DFT-LDA gives ordered AlAs0.5Sb0.5 (R-3m) (remark: without LO-TO splitting) a highest phonon wavenumber at q = 0 (without LO–TO splitting) of 297 cm⁻¹.